{"formula": "bixbyite indium(III) oxide", "case": "In-site Zn (Zn(In)), In site in a shell of 6 O, mean radius 2.19 Å, charge states +1 and 0 with net moments of 2 μB and 1 μB respectively", "xc": "HSE", "remark": "the same atoms are lower as another defect; the host also self-traps holes; such energies were too low in their lab check", "E_abs for hole photoemission to the valence band from q = +1 (vertical) [eV]": 1.67}
{"formula": "ordered Hf₀.₅Zr₀.₅O₂", "sg": "#7", "case": "Hf-site Ga neighboring an O vacancy defect (Ga(Hf)–Vac(O)), 2Hf+1Zr-coordinated O site (mean 2.11 Å), net spin polarization 0 μB in the -1 charge state and 1 μB in the -2 charge state", "xc": "DD-r²SCAN", "remark": "such values missed their lab check", "vertical optical ionization energy, electron to the conduction band, initial charge state -2 [eV]": 1.76}